{"compound": "wurtzite GaN", "space_group": "P63mc", "system": "Mg on Ga's site next to Mn on Ga's site, charge +1, spin 1, about Cs symmetry, nucleus: Mg with 4 N at 2.02 to 2.14 Å, part of the defect, 3.19 Å from the atom with the most spin", "method": "HSE06", "remark": "the isotropic part lacks core polarization", "²⁵Mg Fermi contact term a_iso [MHz]": -1.10, "anisotropic ²⁵Mg hyperfine coupling constant b (A∥ = a + 2b) [MHz]": -0.18}
{"compound": "4H-carborundum", "system": "substitutional magnesium on the silicon site neighboring a fluorine interstitial, 4H polytype, charge 0, spin 1/2, on the quasi-cubic site of Si, about Cs symmetry, nucleus: Mg with 1 F at 1.79 Å, 4 C at 2.02 to 2.29 Å and 3 Si at 2.56 to 2.64 Å, part of the defect, 2.19 Å from the atom with the most spin", "method": "PBEsol on HSE06 geometries", "remark": "the isotropic part lacks core polarization", "²⁵Mg Fermi contact term a_iso [MHz]": 2.11, "anisotropic ²⁵Mg hyperfine coupling constant b (A∥ = a + 2b) [MHz]": -2.64}
{"compound": "h-boron nitride", "system": "substitutional magnesium on the boron site neighboring substitutional oxygen on the nitrogen site, at the measured lattice, charge +1, spin 1/2, about Cs symmetry, nucleus: Mg with 1 O at 1.95 Å and 3 N at 1.95 to 2.12 Å, part of the defect, 1.95 Å from the atom with the most spin", "method": "r²SCAN on HSE06 geometries", "remark": "the isotropic part lacks core polarization", "²⁵Mg Fermi contact term a_iso [MHz]": 8.08, "anisotropic ²⁵Mg hyperfine coupling constant b (A∥ = a + 2b) [MHz]": -0.59}
{"compound": "zinc-blende gallium(III) phosphide", "system": "substitutional magnesium on the gallium site neighboring a missing phosphorus atom, charge +1, spin 1/2, about C3v symmetry, nucleus: Mg with 3 P at 2.46 Å, part of the defect, 3.95 Å from the atom with the most spin", "method": "DD-PBE0 on HSE06 geometries", "remark": "this charge is never the stable one; the isotropic part lacks core polarization", "²⁵Mg Fermi contact term a_iso [MHz]": -4.71, "anisotropic ²⁵Mg hyperfine coupling constant b (A∥ = a + 2b) [MHz]": -1.38}
{"compound": "B1 magnesia", "system": "substitutional sulfur on the oxygen site, charge +1, spin 1/2, about D2h symmetry, nucleus: Mg with 5 O at 1.95 to 2.14 Å and 1 S at 2.31 Å, 2.31 Å from the atom with the most spin, mean of 2 alike", "method": "HSE06", "remark": "the isotropic part lacks core polarization", "²⁵Mg Fermi contact term a_iso [MHz]": 1.73, "anisotropic ²⁵Mg hyperfine coupling constant b (A∥ = a + 2b) [MHz]": -0.08}
{"compound": "α-aluminium oxide", "system": "substitutional magnesium on the aluminum site neighboring substitutional yttrium on the aluminum site, charge +2, spin 3/2, about C1 symmetry, nucleus: Mg with 5 O at 1.89 to 2.41 Å, part of the defect, 2.52 Å from the atom with the most spin", "method": "PBEsol on HSE06 geometries", "remark": "the isotropic part lacks core polarization", "²⁵Mg Fermi contact term a_iso [MHz]": 0.89, "anisotropic ²⁵Mg hyperfine coupling constant b (A∥ = a + 2b) [MHz]": -0.05}
{"compound": "monoclinic zirconium oxide", "space_group": "P2₁/c, #14", "system": "substitutional magnesium on the zirconium site neighboring substitutional tantalum on the zirconium site, charge -2, spin 1/2, about C1 symmetry, nucleus: Mg with 6 O at 2.04 to 2.28 Å, part of the defect, 3.17 Å from the atom with the most spin", "method": "HSE06", "remark": "the isotropic part lacks core polarization", "²⁵Mg Fermi contact term a_iso [MHz]": -1.17, "anisotropic ²⁵Mg hyperfine coupling constant b (A∥ = a + 2b) [MHz]": -0.13}
{"compound": "monoclinic hafnium dioxide", "system": "substitutional magnesium on the hafnium site neighboring substitutional tungsten on the hafnium site, charge -2, spin 1, about C1 symmetry, nucleus: Mg with 6 O at 2.03 to 2.25 Å, part of the defect, 3.16 Å from the atom with the most spin", "method": "HSE06", "remark": "the isotropic part lacks core polarization", "²⁵Mg Fermi contact term a_iso [MHz]": -0.93, "anisotropic ²⁵Mg hyperfine coupling constant b (A∥ = a + 2b) [MHz]": -0.14}
{"compound": "zinc-blende gallium(III) arsenide", "space_group": "F4̄3m, #216", "system": "substitutional magnesium on the gallium site neighboring a missing arsenic atom, charge +1, spin 1/2, about C3v symmetry, nucleus: Mg with 3 As at 2.55 to 2.56 Å, part of the defect, 4.09 Å from the atom with the most spin", "method": "HSE06", "remark": "this charge is never the stable one; not fully relaxed; the isotropic part lacks core polarization", "²⁵Mg Fermi contact term a_iso [MHz]": -5.04, "anisotropic ²⁵Mg hyperfine coupling constant b (A∥ = a + 2b) [MHz]": -1.24}